Computed values

gaseous Nb(N(CH3)2)4(CH3) by ωB97X-D3(BJ) -> dipole moment 1.48 D
gaseous Rh(HCOO)F5 by ωB97X-D3(BJ) (remark: a species has a lower, rearranged form) -> dipole moment 6.08 D
gaseous Ti(N(CH3)2)2(CH3O)Cl by ωB97X-D3(BJ) -> dipole moment 4.08 D
gaseous Pt(CH3S)(CH3)2Cp by ωB97X-D3(BJ) -> dipole moment 3.35 D
gaseous [RhCl(PF3)2]2 by PBE0-D3(BJ) -> dipole moment 0.85 D
gaseous In(C8H13O3)3 (C8H13O3 has SMILES CC([O-])=CC(=O)OC(C)(C)C), from the crystal with space group P21/c, 4 formula units per primitive cell, hypothetical packing copied from the Fe analogue by rev-vdW-DF2 -> dipole moment 4.11 D, average indium–oxygen bond length 2.160 Å
gaseous SiBr(OCH3)3 by ωB97X-D3(BJ) -> dipole moment 0.18 D
gaseous BiNi(thd)2(hfac)3, from the crystal with space group P-1, 2 formula units per primitive cell, an ordered model of a disordered crystal by rev-vdW-DF2 -> dipole moment 13.09 D, average nickel–oxygen bond length 2.019 Å, average bismuth–oxygen bond length 2.413 Å
isolated neutral Re–Os atom pair, lowest electronic state found, positive if the Os end is positive by scalar-relativistic r²SCAN -> dipole moment with the atoms 1.6 Å apart -0.41 D, dipole moment with the atoms 1.8 Å apart -0.64 D, dipole moment with the atoms 2 Å apart -0.92 D
gaseous PMe2(NEtMe), name: (ethylmethylamino)dimethylphosphine by ωB97M-V without VV10//ωB97X-D3(BJ) -> dipole moment 1.29 D
gaseous Fe(C11H19Si)2 (C11H19Si has SMILES CC1(C)C=C[C-]([Si](C)(C)C)C=C1), from the crystal with space group P21/c, 8 formula units per primitive cell by rev-vdW-DF2 -> dipole moment 0.60 D, average iron–carbon bond length 2.072 Å
gaseous MoO(N(SiH3)2)(acac)2(OH), acac: acetylacetonate by ωB97X-D3(BJ) -> dipole moment 7.04 D